Simulation summary

hexagonal intermetallic ZrTc2 (space group P63/mmc, no. 194) was studied in r2SCAN meta-GGA, where its interband ε2 (3 eV) equals 24 and its interband ε2 (5 eV) equals 14.
Mg2ZnSn (space group P4/mmm) was studied in r2SCAN meta-GGA, where its interband ε2 (0.5 eV) equals 51, its interband ε2 (0.75 eV) equals 14, its interband ε2 (1 eV) equals 9.0, its interband ε2 (1.25 eV) equals 20, its interband ε2 (1.5 eV) equals 41 and its interband ε2 (2 eV) equals 29.
Within r2SCAN meta-GGA, tetragonal intermetallic BaRh2Sn2 (space group P4/nmm, no. 129) is found to have an interband ε2 (0.5 eV) of 73, an interband ε2 (0.75 eV) of 48, an interband ε2 (1 eV) of 44, an interband ε2 (1.25 eV) of 26, an interband ε2 (1.5 eV) of 15 and an interband ε2 (2 eV) of 15.
orthorhombic intermetallic Ca2RhCuIn (space group Imm2, no. 44) was studied in r2SCAN meta-GGA, where its interband ε2 (0.5 eV) equals 62, its interband ε2 (0.75 eV) equals 32, its interband ε2 (1 eV) equals 17, its interband ε2 (1.25 eV) equals 14, its interband ε2 (1.5 eV) equals 11 and its interband ε2 (2 eV) equals 14.